Simulation summary

Q: What does HSE06 hybrid DFT give for a neutral N interstitial in Ca₃Ag₂Al₉ (C2/m) (28-atom supercell, referenced to the pure elements) (remark: doubtful: it includes the strain energy of another functional's geometry)?
A: The E_form is -0.66 eV.

Q: What does DFT (PBEsol) give for the (010) face of BaSrCrO₄ (P2₁/m) (8.7-Å-thick slab)?
A: The EA is 2.71 eV.

Task: estimate the mBEEF result for Li₂MgNi₃H₉ (P3̄m1).
Answer: electronic DOS in a window of about ±0.4 eV centered on the Fermi energy 0.135 states/eV per atom

Q: What does r2SCAN meta-GGA give for a substitutional Te impurity at the P site (next to 2 Ga and 2 In) in In₃Ga₂P₅ (I4̄m2) (dopant: Te, 20%)?
A: The a-axis lattice constant is 4.181 angstrom, the unit cell dimension c is 29.59 angstrom, the doped-site bond distance d_avg, averaged over the 4 nearest neighbours is 2.821 angstrom and the relative change in volume per atom is 10.36 %.

Task: estimate the HSE06 hybrid DFT result for the (110) face of Y₄RuNi₃ (P4/mmm) (11.8-Å-thick slab).
Answer: calculated bandgap 0.00 eV

Q: What does HSE06 hybrid DFT give for Ag4Hg2SeSI4 (Cm) (remark: doubtful: it includes the strain energy of another functional's geometry)?
A: The E_f is -0.41 eV per atom.

Q: What does WC give for a substitutional Ti impurity at the Cd site in greenockite (CdS) (dopant: Ti, 5.56%) (remark: doubtful: the moment doesn't fit the electron count, so bands are partly filled on this k-mesh)?
A: The total magnetization of the cell is 1.75 μ_B and the max. atomic spin moment m_s is 1.449 μ_B.

Task: estimate the vdW-DF-cx result for a neutral Sr vacancy defect in Sr₂Au₄InGa₃ (P4̄m2) (30-site supercell).
Answer: electronic DOS in a window of about ±0.4 eV centered on the Fermi energy 0.448 states/eV per atom

Q: What does PET-OMat-S (machine-learned potential) give for VSiGe (P3₁12)?
A: The volume is 13.8 Å³ per atom.

Task: estimate the DFT-LDA result for the (100) surface of Cu2SiSe3 (Cmc21) (17.2 Å film).
Answer: ionization energy 4.96 eV

Task: estimate the HSE06 hybrid DFT result for the (110) face of YIrGe (Pnma) (7.2-Å-thick slab).
Answer: electronic DOS in a window of about ±0.2 eV centered on the Fermi energy 0.385 states/eV per atom

Q: What does DFT (PBEsol) give for La3BiSe2 (P-3m1)?
A: The bulk modulus K is 68 GPa.